DFT results

Q: What does harmonic transition-state theory on RPBE//rev-vdW-DF2 give for the elementary step *Al(CH₃)₃I + *MoO₂I → *Al(CH₃)₂I + *MoO₂(CH₃)I on the Mo(110) surface (remark: an adsorbate has partly split; a pose with a barely broken bond is lower; a bond is so stretched that an adsorbate may be little more than its pieces; close to its periodic image, so may depend on the cell's size; the path may rise further; the barrier may be far too high, as the path may not begin at the reactant's lowest pose; only an estimate, as no saddle converged; a reactant or product has no intact minimum)?
A: The log10(k_f/s⁻¹) at 200 °C, per site at unit coverages is 6.7, the log10(k_f/s⁻¹) at 300 °C, per site at unit coverages is 7.6 and the log10(k_f/s⁻¹) at 400 °C, per site at unit coverages is 8.2.

Task: estimate the harmonic transition-state theory on RPBE//rev-vdW-DF2 result for CHNH₂(a) → NH₂(a) + CH(a) on the iridium (111) surface.
Answer: log₁₀ of the forward rate constant k_f (s⁻¹) at 200 °C 3.6, log₁₀ of the forward rate constant k_f (s⁻¹) at 300 °C 5.4, log₁₀ of the forward rate constant k_f (s⁻¹) at 400 °C 6.7 and log10 of the reverse rate constant in s⁻¹ at 300 °C, per site at unit coverages 2.5

Q: What does harmonic transition-state theory on rev-vdW-DF2 give for the reaction Ru(acac)2(CO)* → Ru(acac)(CO)* + acac* on Ru(10-11) (acac: acetylacetonate) (remark: this method missed its lab check on barriers; the barrier may be too low, as DFT didn't follow the whole path)?
A: The log₁₀ of the forward rate constant k_f (s⁻¹) at 200 °C is 7.8, the log₁₀ of the forward rate constant k_f (s⁻¹) at 300 °C is 8.8, the log₁₀ of the forward rate constant k_f (s⁻¹) at 400 °C is 9.5 and the log10 of the reverse rate constant in s⁻¹ at 300 °C, per site at unit coverages is 2.0.

Q: What does harmonic transition-state theory on rev-vdW-DF2 give for the reaction Mo((CH3)3CNH2)((CH3)3CN)(NH2)* → Mo((CH3)3CN)(NH2)* + (CH3)3CNH2* on Mo/N-terminated β-Mo2N(001) (remark: this method missed its lab check on barriers; the saddle is mainly another motion than the bond's breaking)?
A: The log₁₀ of the forward rate constant k_f (s⁻¹) at 200 °C is 8.8, the log₁₀ of the forward rate constant k_f (s⁻¹) at 300 °C is 9.8 and the log₁₀ of the forward rate constant k_f (s⁻¹) at 400 °C is 10.5.

Q: What does harmonic transition-state theory on RPBE//rev-vdW-DF2 give for the fragmentation of adsorbed SiF₃N(CH₃)₂ into N(CH₃)₂ and SiF₃ adspecies on Si-terminated TaSi₂(101̄2) (remark: the reactant is unbound in this method, so this means little)?
A: The log₁₀ of the forward rate constant k_f (s⁻¹) at 200 °C is 5.2, the log₁₀ of the forward rate constant k_f (s⁻¹) at 300 °C is 6.3 and the log₁₀ of the forward rate constant k_f (s⁻¹) at 400 °C is 7.1.

Task: estimate the harmonic transition-state theory on RPBE//rev-vdW-DF2 result for CN(ads) → C(ads) + N(ads) over Si-terminated NbSi₂ (101̄2) (remark: the surface itself rearranges; a much lower path may exist).
Answer: log₁₀ of the forward rate constant k_f (s⁻¹) at 200 °C -3.3, log₁₀ of the forward rate constant k_f (s⁻¹) at 300 °C -0.5, log₁₀ of the forward rate constant k_f (s⁻¹) at 400 °C 1.6 and log10 of the reverse rate constant in s⁻¹ at 300 °C, per site at unit coverages -3.0

Q: What does harmonic transition-state theory on r2SCAN+rVV10//rev-vdW-DF2 give for the elementary step *RhF₅ + *AlH₃F → *RhHF₅ + *AlH₂F on the Rh(111) surface (remark: the same calculation in rev-vdW-DF2 missed its lab check on barriers; a much lower path may exist; only an estimate, as no saddle converged; the slab's lower magnetic state isn't used; further bonds break past the saddle)?
A: The log10(k_f/s⁻¹) at 200 °C, per site at unit coverages is -12.6, the log10(k_f/s⁻¹) at 300 °C, per site at unit coverages is -8.1 and the log10(k_f/s⁻¹) at 400 °C, per site at unit coverages is -5.0.

Q: What does harmonic transition-state theory on RPBE//rev-vdW-DF2 give for splitting of chemisorbed Ni(CH₂CHCH₂) into a nickel adatom and adsorbed CH₂CHCH₂ on NiSi(111) with a mixed nickel/silicon termination (remark: the saddle has no imaginary mode on a rigid slab)?
A: The log₁₀ of the forward rate constant k_f (s⁻¹) at 200 °C is 1.2, the log₁₀ of the forward rate constant k_f (s⁻¹) at 300 °C is 3.1, the log₁₀ of the forward rate constant k_f (s⁻¹) at 400 °C is 4.5 and the log10 of the reverse rate constant in s⁻¹ at 300 °C, per site at unit coverages is -0.1.